Formula, Theory, Remark, Reaction enthalpy for dissociation at 298 K [kJ/mol]
gas-phase reaction Rh2Cl6 → 2 RhCl3, rev-vdW-DF2//PBE0-D3(BJ), not checked against measurements; a ground state's spin is unsure, 154.2